With r²SCAN+rVV10 shifted to the HSE06 gap, we obtain for TlCsSiS₃ (P1̄, no. 2) a direct optical absorption onset E_onset at 1 μm⁻¹ of 3.62 eV, a theoretical offset of the absorption onset above the band gap of 0.33 eV, a direct optical absorption onset E_onset at 10 μm⁻¹ of 3.87 eV, an α_direct at λ = 589 nm of 0.00 per μm and a limiting efficiency of a 0.5-micrometre-thick solar cell based on the direct absorption spectrum of 0.8 %.
With r²SCAN+rVV10, we obtain for GdLiCs₂At₆ (Fm3̄m, no. 225) a mean Bader effective charge QB of Cs of 0.84 e, a mean Bader effective charge QB of Li of 0.90 e, a mean Bader effective charge QB of Gd of 1.78 e and a mean Bader effective charge QB of At of -0.73 e.
With r²SCAN, we obtain for Cu₅Pd₅B₂ (F4̄3m, no. 216) an average Bader volume of Pd of 15.0 Å^3, an average Bader volume of Cu of 11.4 Å^3 and an average Bader volume of B of 6.9 Å^3.
With r²SCAN+rVV10, we obtain for AlZnBa (Cmcm, no. 63) a Ba 5d PDOS at EF (states/eV/Ba atom) of 0.68, a Zn 3d PDOS at EF (states/eV/Zn atom) of 0.012 and an Al 3p PDOS at EF (states/eV/Al atom) of 0.36.
Calculations on ZnAgZrMg (F4̄3m, no. 216) with r²SCAN yield a distance between the nearest magnesium and silver atoms of 2.87 Å, a distance between the nearest magnesium and zinc atoms of 2.87 Å and a distance between the nearest zirconium and silver atoms of 2.87 Å.
With r²SCAN, we obtain for CuAu3F9 (C2221) a V/N of 14.6 Å3/atom.
With r²SCAN, we obtain for Zn₃AuCa₂ (Fmmm, no. 69) a Ca 3d PDOS at EF (states/eV/Ca atom) of 0.50, an Au 5d PDOS at EF (states/eV/Au atom) of 0.037 and a Zn 3d PDOS at EF (states/eV/Zn atom) of 0.005.
With r²SCAN+rVV10, we obtain for ThBiTe (P4/nmm, no. 129) an unscreened Drude plasma frequency ħω_p of 4.36 eV, a minimum principal-axis bare plasma energy ħω_p,min of 1.29 eV, an energy of the lowest plasmon mode of 15.70 eV, a fraction of incident sunlight absorbed by an opaque specimen of 52 %, a luminous transmittance T_lum for a 10 nm thin film of 38 % and a hyperbolic spectral bandwidth Δ(ħω) of 0.85 eV.